Task: estimate the r2SCAN+U result for VO (space group P42/mmc).
Answer: bulk modulus 160 GPa